First-principles data

| Compound | Case | Method | Remark | ¹¹⁵In C_Q [MHz] |
|---|---|---|---|---|
| am-InGaZnO4 | In atom (bonded to 6 O; 3.56 Å from the defect) at an O vacancy (charge 0; the missing O was bonded to 1 In, 1 Ga and 2 Zn; nearest metals In at 1.7 Å, Ga at 1.7 Å, Zn at 2.4 Å, Zn at 2.8 Å and In at 3.6 Å) | HSE06 on r2SCAN geometries | such values missed their lab check, which had only other elements; a learned potential made the glass | -143 |
| am-In2O3 | In atom (bonded to 6 O; 2.72 Å from the defect) (the lower in coupling of 2 such) at interstitial H (charge +1; as a hydroxyl; nearest metals In at 2.7 Å, In at 2.7 Å, In at 2.7 Å, In at 2.8 Å and In at 2.9 Å) | LAK on r2SCAN geometries | such values missed their lab check, which had only other elements; a learned potential made the glass; the sign means little, as η is near 1 | -165 |
| a-In–Ga–Zn–O with cation ratio In:Ga:Zn = 10:1:1 | In atom (bonded to 6 O at 2.10 to 2.26 Å), defect-free, melt-quenched sample 2 | HSE06 on r2SCAN geometries | such values missed their lab check, which had only other elements; a learned potential made the glass | -133 |
| a-In–Ga–Zn–O with cation ratio In:Ga:Zn = 4:2:3 | In atom (bonded to 6 O at 2.09 to 2.25 Å) (the higher in coupling of 2 such), defect-free, melt-quenched sample 2 | r2SCAN with semicore states | such values missed their lab check, which had only other elements; a learned potential made the glass; the sign means little, as η is near 1 | 235 |